Calculations on CuAl [P-6m2, #187] (+2.4% biaxial strain in the (0001) plane) with LDA yield a minimum optical phonon frequency ω_min at the Γ point (imaginary modes negative) of 186.7 cm^-1.